[DFT-LDA] monoclinic AgHg2GaSeS3 (Cm) (remark: doubtful: it includes the strain energy of another functional's geometry): mixing enthalpy with respect to I-42m AgHg2GaSe4 and I-42m AgHg2GaS4 = 2.537 meV atom⁻¹